Simulation summary

## polar orthorhombic (Pca21) HfO$_2$ with La on 12.5% of the cation sites and Mo on 6.25% of the cation sites, zero stress, single Hf$_{26}$La$_4$Mo$_2$O$_{64}$ SQS, single domain, axis 1 ∥ long axis, axis 3 ∥ P (fluorite reference)
HSE06 results
remark: not checked against measurements
C44: 70 GPa
C55: 37 GPa
C66: 87 GPa

## amorphous oxide of In and Zn in the atomic ratio 1:2, Zn atom (bonded to 4 O; 3.99 Å from the defect) at an O vacancy holding two H (charge +2; as one H on metal and a hydroxyl; the missing O was bonded to 2 In and 1 Zn; nearest metals Zn at 1.9 Å, In at 2.0 Å, In at 2.0 Å, In at 3.2 Å and Zn at 3.9 Å)
HSE06 on r2SCAN geometries results
remark: such values missed their lab check; a learned potential made the glass
zinc-67 quadrupolar coupling C_Q: 20.8 MHz

## CH2C adsorbed on Al/Cu-terminated θ-CuAl2(101)
rev-vdW-DF2 results
remark: the surface itself rearranges
shortest C–Al bond length between adsorbate and surface: 1.99 Å
shortest C–Cu bond length between adsorbate and surface: 2.11 Å
r(C–C) within the adsorbate: 1.38 Å
length of the C–H bond in the adsorbed state: 1.10 Å

## wurtzite zinc(II) oxide, substitutional vanadium impurity at the zinc site, total spin moment of 1 μB in the +2 charge state and 2 μB in the +1 charge state
DD-r2SCAN results
remark: from an extrapolated curve; such barriers missed their lab check, and real ones can be far lower
classical barrier to electron trapping by the defect in charge state +2, from configuration-coordinate curves: 0.06 eV

## amorphous In-Ga-Zn oxide (In:Ga:Zn = 3:1:2), H atom (of a hydroxyl; nearest O at 0.967 and 2.69 Å; its O has Zn at 2.07 Å (which has 4 O), Zn at 2.07 Å (4 O), In at 2.26 Å (6 O)) at an O vacancy holding two H (charge +2; as one H on metal and a hydroxyl; the missing O was bonded to 4 In; nearest metals In at 2.1 Å, In at 2.3 Å, In at 2.3 Å, In at 2.6 Å and Ga at 3.5 Å)
LAK on r2SCAN geometries results
remark: such values missed their lab check, which had only other elements; a learned potential made the glass
quadrupolar coupling C_Q(²H): 0.304 MHz
η (EFG): 0.02

## interstitial hydrogen close to the interface between pseudomorphic In$_{0.5}$Ga$_{0.5}$P and GaAs(001), in the GaAs, 4.2 Å from interface 1, relaxed at charge +1 with bonds to 1 As + 1 Ga and at charge -1 with bonds to 1 Ga
HSE06 results
remark: one site in one model; this method missed its lab check
trap energy E$_T$ − E$_V$ for the +1/-1 transition, with respect to the GaAs valence band: 0.81 eV
conduction band minimum of GaAs minus the (+1/-1) charge transition level: 0.44 eV
trap energy E$_T$ − E$_V$ for the +1/-1 transition, with respect to the In$_{0.5}$Ga$_{0.5}$P valence band: 1.17 eV
conduction band minimum of In$_{0.5}$Ga$_{0.5}$P minus the (+1/-1) charge transition level: 0.59 eV

## V_Si close to the interface between nitrided SiO$_2$ and the polar faces of 4H-SiC, 0.6 Å into the 4H-SiC from interface 1, the Si face, (0001), of 4H-SiC against nitrided SiO2, at a site bonded to 3 C + 1 N
HSE06 results
remark: one site in one model; the defect moves or rebonds away from this site; a broken-symmetry spin state; this method missed its lab check
U_eff (q = 0): 0.45 eV
U_eff (q = -1): -0.23 eV

## silicon dangling bond with three oxygen back bonds near the interface between SiO$_2$ and Si(001) (model 3), 3.6 Å into the amorphous SiO2 from interface 2, total charge 0, reaction: Si• + H2S → Si-SH + H
RPBE results
remark: one path at one site in one model; no saddle lies above both ends; not checked against measurements
E$_{TS}$ − E(DB⁰) − E(H$_2$S, gas): 0.63 eV

## InAs (F-43m), Mn on In's site at the intrinsic stacking fault on (111), charge -1, relative to its site in the bulk on the polar fault's lower-energy side
r2SCAN (VASP) results
remark: not checked against measurements; uncertain by about 0.005 eV from the potential step across the fault
segregation energy in a hexagonally stacked layer 0.4 Å from the fault centre towards the cation face: 0.019 eV
E$_{site}$ (hexagonal stacking, 3.1 Å from the fault midplane toward the anion face): -0.001 eV
E$_{site}$ at d = 4.0 Å from the fault center (cation-face side, cubic layer): 0.032 eV
E$_{site}$ at d = 11.1 Å from the fault center (cation-face side, cubic layer): 0.028 eV

## the second intermediate in the aqueous cleavage of the Ge-Si bond of Ge(SiH3)(OH)2-SiH3 (a cluster model of SiGe) by HF, 6 further explicit waters, etchant at 1 mol/L, associative path; at this point: with the bond broken and a new group on the center
B3LYP-D4/C-PCM results
distance between the central Ge and the leaving Si: 4.090 Å
Ge–F bond distance (new bond): 1.798 Å
angle θ between the newly formed bond and the bond to the leaving group (LG): 147 °

## diamond-cubic Ge (Fd-3m), Nb on Ge's site, neutral, 1 unpaired electron, Nb relaxed off the site, like an interstitial beside a vacancy, 1e20 defects/cm³
r2SCAN + T-matrix and Boltzmann transport results
remark: this method missed its lab check; leaves out scattering by the defect's spin or reorientation; rough, as its electronic state depends on the k-points
average phonon-defect relaxation rate 1/τ at 0.5 THz, force-constant change only: 0.096 ns⁻¹
average phonon-defect relaxation rate 1/τ at 1 THz, force-constant change only: 2.0 ns⁻¹
average phonon-defect relaxation rate 1/τ at 1.5 THz, force-constant change only: 58 ns⁻¹
average phonon-defect relaxation rate 1/τ at 2 THz, force-constant change only: 79 ns⁻¹
average phonon-defect relaxation rate 1/τ at 3 THz, force-constant change only: 140 ns⁻¹
average phonon-defect relaxation rate 1/τ at 4 THz, force-constant change only: 170 ns⁻¹

## Au (gold) (Fm-3m), $\mathrm{F_{i}}$ diffusion, F$_2$ pressure of 1 bar, dilute limit assumed, compound phases excluded
RPBE + harmonic transition-state theory on rescaled r2SCAN geometries and vibrations results
remark: not checked against measurements
log10 permeability in atoms/(m·s) at 100 °C: 10.8
log10 permeability in atoms/(m·s) at 400 °C: 14.2
log10 permeability in atoms/(m·s) at 800 °C: 15.8

## ordered Hf$_{0.5}$Zr$_{0.5}$O$_2$ (Pc), substitutional lanthanum impurity at the zirconium site complexed with a substitutional titanium impurity at the hafnium site, polar orthorhombic phase, Hf and Zr in alternate (001) planes, charge -2, spin 1/2, about C1 symmetry, nucleus: Zr with 7 O at 2.05 to 2.26 Å, 3.47 Å from the atom with the most spin
HSE06 results
remark: hardly checked against measurements for such a metal; the isotropic part lacks core polarization
anisotropic component (A∥ − A$_{iso}$)/2 of the ⁹¹Zr hyperfine tensor: -0.24 MHz

## Si (silicon) (Fd-3m), ordered alloy with Ge substituting for 1 of 8 Si atoms, Si$_7$Ge (P-43m), uncharged cell
r2SCAN results
remark: good to about 1 Å³
volume change per Ge atom relative to the pure host: 2.3 Å³

## reactant-side complex in the gas-phase protolytic ligand exchange TaF$_5$ + CH$_3$C(O)OH → Ta(CH$_3$C(O)O)F$_4$ + HF, S = 0
ωB97M-V//ωB97X-D3(BJ) results
remark: not checked against measurements
ΔH(298 K) relative to separated reactants: -125.2 kJ mol⁻¹

## amorphous In-Zn oxide (In:Zn = 2:1), In atom (with a share of the trapped electrons; neighbours O at 2.05, 2.12 and 2.35 Å; nearest metal In at 2.77 Å; 2.67 Å from the defect) at interstitial H (charge -1; as a hydroxyl; nearest metals Zn at 2.4 Å, Zn at 2.5 Å, In at 2.7 Å, In at 2.8 Å and In at 3.0 Å)
r2SCAN ΔSCF results
remark: not checked against measurements; a learned potential made the glass; metals trap two of the electrons, and in HSE06 such forms are almost never as stable as charge +1; includes a lasting rearrangement of the glass; without the cell's charged background, about 0.2 eV higher per unit of positive charge
In 3d core-level binding energy shift relative to the In average in the defect-free film: 0.00 eV

## In dangling bond (backed by two As and two O) near the Al$_2$O$_3$/In-terminated InAs(001) interface, 1.0 Å into the InAs from interface 1, the upper cation-terminated (001) face of InAs against Al2O3, total charge 0, reaction: In• + HF → In-F + H
RPBE results
remark: one path at one site in one model; the released atom ends up bonded, not free; an end point may not be fully relaxed; may include a change elsewhere in the stack; a carrier stays in the bands, so the reacting atoms have another charge; not checked against measurements
back-reaction barrier, E$_b$,rev: 0.30 eV

## reaction TiF4* → TiF3* + F* on Al-terminated γ-TiAl(110) precovered with 8.8 H per nm², in-plane cell area 1.37 nm²
harmonic transition-state theory on RPBE//rev-vdW-DF2 results
remark: may be too fast, as any rise to the separated fragments isn't counted
log10 k$_{fwd}$ (s⁻¹) at 200 °C: 1.9
log10 k$_{fwd}$ (s⁻¹) at 300 °C: 3.9
log10 k$_{fwd}$ (s⁻¹) at 400 °C: 5.3
log10(s$_r$) at 300 °C, with s$_r$ the reactive sticking coefficient without blocking by the layer: 0.0

## H$_2$O$_2$/HF oxidation of the Ge-H bond in the SiGe cluster model GeH$_2$(SiH$_3$)-H, in water, 3 additional explicit water molecules, 1 M preassociated etchant, single-step oxidation
ωB97M-V/SMD//B3LYP-D4 results
remark: this method missed its lab check; B3LYP-D4 and ωB97M-V disagree, so the saddle may be misplaced; probably too high, as this functional overestimates saddles with a long O-O bond; ωB97M-V's barriers for Ge and SiGe are far above those from measured etch rates
ΔG‡(25 °C, largest rise from reactants or any earlier minimum): 152.7 kJ mol⁻¹
log10 of the Eyring rate constant per bond (s⁻¹) at 25 °C and 1 M preassociated etchant: -14.0

## amorphous In-Ga-Zn-O (In:Ga:Zn = 1:1:2), O atom (bonded to 2 In, 1 Ga and 1 Zn; 3.38 Å from the defect) at interstitial H (charge +1; as a hydroxyl; nearest metals Ga at 2.4 Å, Zn at 2.5 Å, Ga at 2.7 Å, Zn at 2.8 Å and In at 2.9 Å)
HSE06 on r2SCAN geometries results
remark: such values missed their lab check; a learned potential made the glass
electric quadrupole coupling constant C_Q of the O-17 nucleus: -2.93 MHz

## [Ni(H$_2$PO$_4$)$_3$(H$_2$O)$_3$]⁻ dissolved in water, octahedral, triplet, ligand bound by 3 phosphoryl O, protonated at phosphoryl O ×6; ligand, in any protonation state: phosphate
ωB97M-V/SMD//B3LYP-D4 with 12 explicit outer waters results
total charge on the outer waters from IAO population analysis: 0.07 e

## W (Im-3m), randomly placed In atoms on W sites, 12.0 per 100 lattice sites
PBEsol results
N(E$_F$): 0.46 states/(eV atom)

## α-cristobalite SiO$_2$(101) with a single-silanol surface concentration of 4.9 × 10¹⁴ cm⁻², reaction O-AlEt2* + H2O2 → O-AlEt(OOH)* + C2H6 (co-reactant's ligand exchange; following O-H* + AlEt3 → O-AlEt2* + C2H6; the grafted Al is bonded to one O and one OH of the surface), in-plane supercell area of 1.63 nm²
r2SCAN+rVV10 results
saddle-point distance R(Al···O) of the bond formed in the reaction: 1.87 Å
saddle-point distance R(H···O) of the bond formed in the reaction: 1.36 Å
saddle-point distance R(H···C) of the bond formed in the reaction: 1.40 Å
transition-state O-H bond length, shorter of the two bonds broken: 1.09 Å
interatomic O-H distance at the TS for the longer of two bonds that break: 1.25 Å
TS bond length of the scissile Al-C bond: 2.09 Å

## amorphous In-Ga-Zn-O (In:Ga:Zn = 1:2:1), Ga atom (bonded to 4 O; 2.24 Å from the defect) at interstitial H (charge -1; as a hydroxyl; nearest metals Zn at 2.2 Å, Ga at 2.2 Å, In at 2.7 Å, Zn at 2.8 Å and Ga at 3.1 Å)
r2SCAN results
remark: such values missed their lab check; a learned potential made the glass; metals trap two of the electrons, and in HSE06 such forms are almost never as stable as charge +1
nuclear quadrupole coupling constant C_Q of ⁷¹Ga: -19.3 MHz
η (EFG): 0.17